Within BLYP, the neutral Vac<sub>V</sub> defect (site 1 of 3) in titanium vanadium indium carbide TiV<sub>3</sub>In<sub>2</sub>C<sub>2</sub> in P3m1 (32-atom supercell, referenced to the pure elements) (remark: doubtful: it includes the strain energy of another functional's geometry) is found to have an E<sub>f</sub> of 2.27 eV. The neutral V<sub>Cu</sub> defect (site 1 of 4) in MgCu<sub>8</sub>In<sub>3</sub> intermetallic in P3m1 (36-atom supercell, referenced to the pure elements) was studied in PET-OMAD-S (machine-learned potential), where its E<sub>f</sub> equals 0.79 eV. The neutral V<sub>Ga</sub> defect (site 3 of 4) in Ga<sub>2</sub>AlP<sub>2</sub>As in P1 (24-atom supercell, referenced to the pure elements) was studied in r²SCAN (remark: doubtful), where its E<sub>f</sub> equals 4.32 eV. Within SOGGA, the neutral Nb<sub>Mo</sub> defect (next to 8 W) in Nb<sub>2</sub>W<sub>4</sub>Mo<sub>3</sub> intermetallic in P-3m1 (36-atom supercell, referenced to the pure elements) (remark: doubtful: it includes the strain energy of another functional's geometry) is found to have an E<sub>f</sub> of -0.17 eV.